Calculated properties

PET-OMAD-S (machine-learned potential) run on InAl4SbAs4 [R3m], +1% biaxial strain in the (11-20) plane, other dimensions held finished: softest optical mode frequency at q = 0 (negative if unstable) = 36.66 1/cm
PET-OMat-S+D3(BJ) (machine-learned potential) run on CsBaP [P4/nmm] finished: softest optical mode frequency at q = 0 (negative if unstable) = 27.73 1/cm
DFT-PBEsol run on Cs₃KRb₂Au₃Br₃ [Cm], on the lattice of Cs3KRb2Au3Cl3 finished: softest optical mode frequency at q = 0 (negative if unstable) = 26.79 1/cm, average ε∞ = 3.417, polarization-averaged long-wavelength refractive index = 1.849
r2SCAN+D3(BJ) run on PbGe₅P₆ [Cm] finished: softest optical mode frequency at q = 0 (negative if unstable) = 54.71 1/cm
AM05 run on Cu3N [Pm-3m], +3% uniaxial strain along [111] finished: softest optical mode frequency at q = 0 (negative if unstable) = 79.26 1/cm
DFT-PBEsol run on TaVSi [Imma] finished: softest optical mode frequency at q = 0 (negative if unstable) = 139.4 1/cm, electron-phonon coupling constant λ = 0.386, electron mean free path at 300 K = 3.934 nm
PET-OMAD-S (machine-learned potential) run on Y₃SeS₂ [P3̄m1] finished: softest optical mode frequency at q = 0 (negative if unstable) = 113.7 1/cm
Hartree-Fock+SOC run on LiRhF₄ [Cmmm] finished: softest optical mode frequency at q = 0 (negative if unstable) = 84.60 1/cm
DFT-r2SCAN run on La2Ru3Pt [R-3m] finished: softest optical mode frequency at q = 0 (negative if unstable) = 76.05 1/cm
PET-OMAD-S (machine-learned potential) run on MgCu₂O₄ [Pmna] finished: softest optical mode frequency at q = 0 (negative if unstable) = -162.7 1/cm
SevenNet-0 (machine-learned potential) run on Sr2IrO3 [Immm] finished: softest optical mode frequency at q = 0 (negative if unstable) = 82.04 1/cm
DFT-r2SCAN run on Ga₂SbSe₄ [I4/m] finished: softest optical mode frequency at q = 0 (negative if unstable) = -55.46 1/cm
rVV10 run on InGaSe₂Te [Cm], -0.75% biaxial strain in the (001) plane finished: softest optical mode frequency at q = 0 (negative if unstable) = 11.47 1/cm
DFT-r2SCAN run on TaMoGe₂Si₂ [Amm2] finished: softest optical mode frequency at q = 0 (negative if unstable) = 134.1 1/cm
DFT-PBEsol run on Hg₂ZnSeTe₂ [Imm2], -2.4% uniaxial strain along [100] finished: softest optical mode frequency at q = 0 (negative if unstable) = 17.09 1/cm
DFT-r2SCAN run on SrAgBi [P6̄m2] finished: softest optical mode frequency at q = 0 (negative if unstable) = 32.58 1/cm
DFT-PBEsol run on Hf₂PtAl₃ [Cmmm], on the lattice of Ti2PtAl3 finished: softest optical mode frequency at q = 0 (negative if unstable) = 115.6 1/cm
r2SCAN+rVV10 run on GeNb3C3Sn [Pmm2] finished: softest optical mode frequency at q = 0 (negative if unstable) = 39.03 1/cm
SevenNet-l3i5 (machine-learned potential) run on CaZrPt₂ [P4/mmm] finished: softest optical mode frequency at q = 0 (negative if unstable) = 60.81 1/cm
DFT-HSE06 run on Si₂CGe [Fmm2], -2.4% uniaxial strain along [001], other dimensions held finished: softest optical mode frequency at q = 0 (negative if unstable) = 156.5 1/cm
DFT-PBEsol run on ordered GaP₀.₈Sb₀.₂ [Imm2], +0.5% biaxial strain in the (100) plane finished: softest optical mode frequency at q = 0 (negative if unstable) = 54.85 1/cm
PET-MAD-S 1.6 (machine-learned potential) run on Ag2CdGeSe2Te2 [C2] finished: softest optical mode frequency at q = 0 (negative if unstable) = 29.77 1/cm
PET-OMat-S (machine-learned potential) run on Zr2MoPd [Fm-3m] finished: softest optical mode frequency at q = 0 (negative if unstable) = 148.5 1/cm
DFT-r2SCAN run on In₃PtSn₈ [Pm3̄m] finished: softest optical mode frequency at q = 0 (negative if unstable) = 41.53 1/cm